{"formula": "amorphous In-Ga-Zn oxide (In:Ga:Zn = 5:1:6)", "case": "Zn atom (neighbours O at 1.94, 1.94, 2.02 and 2.04 Å; nearest metal Zn at 3.04 Å; 4.36 Å from the defect) at interstitial H (charge 0; as H on metal; nearest metals Zn at 1.7 Å, In at 2.5 Å, Zn at 3.1 Å, In at 3.1 Å and In at 3.3 Å)", "xc": "HSE06 on r2SCAN geometries", "remark": "a learned potential made the glass; the structure isn't a minimum in HSE06; this form is never the stable one in HSE06", "net s spin on the atom (in its PAW sphere) [electrons]": 0.000, "net p spin on the atom (in its PAW sphere) [electrons]": 0.002, "net d spin on the atom (in its PAW sphere) [electrons]": 0.003}
{"formula": "α-cristobalite SiO2(101) with single silanols (one OH per surface Si) at 4.9 per nm²", "case": "reaction O-SiMe3* + H2O → O-H* + SiMe3(OH) (inhibitor's displacement; following O-H* + SiMe3(NMe2) → O-SiMe3* + HNMe2; the grafted Si is bonded to one O of the surface), periodic surface cell, 1.63 nm²", "xc": "r2SCAN+rVV10", "length of the new H-O bond in the product [Å]": 0.97}
{"formula": "Si0.25Ge0.75(001)-(2×1) with H background coverage around the reaction site", "case": "reaction SiHCl3(g) → SiHCl2* + Cl* (dissociative adsorption) at the two atoms of one dimer (bare Si and bare Si), periodic surface cell, 2.51 nm²", "xc": "transition-state theory on HSE06-D3(BJ)//r2SCAN+rVV10", "remark": "r2SCAN+rVV10 missed its lab check on barriers; one random arrangement of the alloy", "log10 of the rate of crossing the barrier in s⁻¹ (from the gas at 1 Torr, per free site, 300 °C)": 3.5, "log10 of the rate of crossing the barrier in s⁻¹ (from the gas at 1 Torr, per free site, 400 °C)": 3.2, "log10 of the rate of crossing the barrier in s⁻¹ (from the gas at 1 Torr, per free site, 500 °C)": 3.0, "log10 of the rate constant of crossing the barrier in s⁻¹ (from the adsorbed state, 300 °C)": 10.1, "log10 of the rate constant of crossing the barrier in s⁻¹ (from the adsorbed state, 400 °C)": 10.3, "log10 of the rate constant of crossing the barrier in s⁻¹ (from the adsorbed state, 500 °C)": 10.5}
{"formula": "bare TiN(100)", "case": "bis(ethylcyclopentadienyl)ruthenium adsorbed on a full inhibitor layer of N,N-dimethylaniline (bound by PhNMe2 → C8H10N* + ½ H2; 2.2 per nm²), less one molecule per cell,, 1.78 nm² cell", "xc": "optB88-vdW//r2SCAN+rVV10", "remark": "not checked against measurements; its electronic state is in doubt", "molecular adsorption energy (negative if bound) [eV]": -1.57}
{"formula": "TaBr5 adsorbed on bare Cu(111)", "case": "coverage 1.14 per nm², intact", "xc": "r2SCAN+rVV10", "shortest bond from adsorbate Ta to surface Cu [Å]": 2.52, "shortest bond from adsorbate Br to surface Cu [Å]": 2.51, "largest change in Br-Ta bond length on adsorption [Å]": 0.242}
{"formula": "Mo substituting for Si at the coincidence interface of tetragonal MoSi2(110) with β-Si3N4(0001)", "case": "one antisite atom per 0.53 nm², 3:1 coincidence of surface cells, 29.9° rotation, Si3N4 strained by 3.1% and 2.8%", "xc": "RPBE", "remark": "the same calculation in r2SCAN missed its lab check; an idealized interface, with no sites tried inside the Si3N4; the fracture surfaces are metastable; includes a transfer of charge that parted faces wouldn't have", "Rice-Wang change in the work of separation per antisite atom (negative if embrittling) (antisite atom on the Si3N4 fracture surface) [eV]": 2.35}
{"formula": "the gas-phase reaction Ta(NEt)Et3 → Ta(NEt)HEt2 + C2H4", "xc": "transition-state theory on PBE0-D3(BJ)//ωB97M-V", "remark": "not checked against measurements; the saddle lies below the separated products", "log10 of the high-pressure rate constant in s⁻¹ (200 °C)": -2.3, "log10 of the high-pressure rate constant in s⁻¹ (300 °C)": 0.2, "log10 of the high-pressure rate constant in s⁻¹ (400 °C)": 2.0}
{"formula": "unsupported (110) nanosheet comprising 6 cationic layers of t-ZrO2 (P42/nmc)", "case": "planes indexed using lattice constants 3.6, 3.6, 5.2 Å, after adsorption of 3 H2O on each face of the 26 Å² cell", "xc": "r2SCAN+rVV10", "remark": "not checked against measurements", "mean cation Bader charge in cation layer 1 (counted from the surface, mean of both faces) [e]": 2.72, "mean cation Bader charge in cation layer 2 (counted from the surface, mean of both faces) [e]": 2.68, "mean cation Bader charge in cation layer 3 (counted from the surface, mean of both faces) [e]": 2.69}